Simulation summary

AgAsO3 [R-3], holes; HSE06+SOC; thermoelectric power at 900 K and a carrier density of 1e+18 cm⁻³: 830 μV/K; thermoelectric power at 900 K and a carrier density of 1e+19 cm⁻³: 631 μV/K; thermoelectric power at 900 K and a carrier density of 1e+20 cm⁻³: 433 μV/K; thermoelectric power at 900 K and a carrier density of 1e+21 cm⁻³: 234 μV/K
Ba3Y2O6 [I4/mmm], holes; HSE06+SOC; thermoelectric power at 900 K and a carrier density of 1e+18 cm⁻³: 768 μV/K; thermoelectric power at 900 K and a carrier density of 1e+19 cm⁻³: 570 μV/K; thermoelectric power at 900 K and a carrier density of 1e+20 cm⁻³: 375 μV/K; thermoelectric power at 900 K and a carrier density of 1e+21 cm⁻³: 200 μV/K
DyAuPb [F-43m], holes; r²SCAN+SOC (remark: The undoped crystal's own electrons and holes change the coefficient by 10 μV/K or more up to 10²⁰ per cm³ at 300 K, up to 10²⁰ at 600 K and up to 10²⁰ at 900 K, and the second set's often at heavier doping and lower temperature too. Those values, of which some even have their sign reversed, hang on the overlap, and on giving electrons and holes the same relaxation time. r2SCAN can close a real gap. In the DFT code and without spin-orbit coupling, HSE06 gives these bands no gap); thermoelectric power at 900 K and a carrier density of 1e+18 cm⁻³: -59 μV/K; thermoelectric power at 900 K and a carrier density of 1e+19 cm⁻³: -55 μV/K; thermoelectric power at 900 K and a carrier density of 1e+20 cm⁻³: -20 μV/K; thermoelectric power at 900 K and a carrier density of 1e+21 cm⁻³: 65 μV/K
orthorhombic ZnP2 [Pna21, no. 33], valence-band holes; r²SCAN+SOC; thermoelectric power at 900 K and a carrier density of 1e+18 cm⁻³: 770 μV/K; thermoelectric power at 900 K and a carrier density of 1e+19 cm⁻³: 572 μV/K; thermoelectric power at 900 K and a carrier density of 1e+20 cm⁻³: 376 μV/K; thermoelectric power at 900 K and a carrier density of 1e+21 cm⁻³: 194 μV/K